First-principles data

Compound, Symmetry, Theory, Remark, "Calculated E_CBM − E_VBM over the mesh k-points only (may exceed the true Eg, taken as 0 if below 0.1 eV) [eV]"
Sn4CoLu, Cmmm, PBE, -, 0.00
Li5FeNi4O10, R-3m, r²SCAN, -, 0.00
Ni2SO6, P42/mnm, r²SCAN, -, 0.11
FeI3O9, P63, r²SCAN, -, 1.92
Cr3GeC, Cmcm, PBE, -, 0.00
CrCaBO4, Ccc2, PBE+U, -, 1.25
Rh3Mn2Er2C4, Fmmm, PBE, 4f levels left out, 0.00
Co6SrEu2P6, Immm, PBE+U, -, 0.00